| Crystal | Space group | expt. | Functional | Remark | Energy of formation [eV per atom] |
|---|---|---|---|---|---|
| SbBP2 | P3m1 | - | vdW-DF-C09 | - | 0.08 |
| Al<sub>2</sub>As<sub>4</sub>ScY | #139 | - | DFT (LDA) | doubtful: it includes the strain energy of another functional's geometry | -0.75 |
| SbAlNP | P3m1 | - | DFT-PBEsol | - | -0.05 |
| SSeV<sub>2</sub> | #187 | - | DFT-PBEsol | - | -0.80 |
| N<sub>6</sub>NbW<sub>3</sub>Zr<sub>2</sub> | #156 | - | MACE-MPA-0 (machine-learned potential) | - | -0.71 |
| Se<sub>5</sub>TiW | #107 | - | DFT-PBE | - | -0.20 |
| AlGaInP<sub>3</sub> | #21 | - | DFT (LDA) | doubtful: it includes the strain energy of another functional's geometry | -0.39 |
| BaO<sub>6</sub>PbSn<sub>2</sub> | #38 | - | WC | doubtful: it includes the strain energy of another functional's geometry | -1.85 |
| NbSn<sub>3</sub>Te<sub>8</sub> | #187 | - | PBE+D3(BJ) | - | -0.10 |
| B3 OZn | - | OZn (P63mc): formation enthalpy -348.28 kJ/mol, or -1.8048 eV/atom (298.15 K) | DFT-PBEsol | - | -1.46 |
| HfMn6Sn6 | P6/mmm | - | DFT-PBEsol | - | -0.12 |
| NiTa<sub>2</sub> | #225 | - | SevenNet-l3i5 (machine-learned potential) | - | 0.16 |